First-principles data

amorphous SiO₂ surface with an OH density of 4.1 nm⁻², tricarbonyl(trimethylenemethane)ruthenium adsorbed on a full inhibitor layer of methanesulfonic acid (bound by MeSO3H + OH* → CH3SO3* + H2O; 3.4 per nm²), less one molecule per cell,, in-plane cell area 1.45 nm² by transition-state theory on rev-vdW-DF2//r2SCAN+rVV10 (remark: not checked against measurements; one patch of a glass that a learned potential made; the slab has a lower form; with estimated vibrations) -> Arrhenius parameter Ea of molecular desorption at 250 °C 0.64 eV, log10 of the molecular desorption rate constant in s⁻¹ at 150 °C 9.9, log10 of the molecular desorption rate constant in s⁻¹ at 250 °C 11.4, log10 of the molecular desorption rate constant in s⁻¹ at 350 °C 12.4